First-principles data

| formula | method | remark | result | lab value |
|---|---|---|---|---|
| hexagonal CrSb(10$\bar{1}$0)/hexagonal WS$_2$(0001) Schottky contact | r2SCAN+rVV10 with HSE06 band edges | this method failed a lab check: a barrier's change between two metals on one substrate | electron barrier 0.937 eV; hole barrier 0.567 eV | - |
| In$_3$Pt/a-Al$_2$O$_3$ stack | DFT (r2SCAN) | a learned potential made the glass | work function of the parted electrode 3.98 eV; unrelaxed work of separation 0.477 J/m² | - |
| P63/mmc MoTe2(0001) on I-42m Zr3GeO8(101) | r2SCAN+rVV10 | - | work of separation 0.495 J/m²; shortest distance across 3.03 Å; interface dipole -0.273 eV | - |
| cubic Ag(111)/SiO$_2$(101) [P4$_1$2$_1$2] Schottky contact | r2SCAN+rVV10 with HSE06 band edges | this method failed a lab check: a barrier's change between two metals on one substrate | electron barrier 3.49 eV; hole barrier 4.06 eV | Ag on SiO2 (amorphous): Schottky barrier for electrons = 4.1 eV (film, MOS capacitance-voltage) |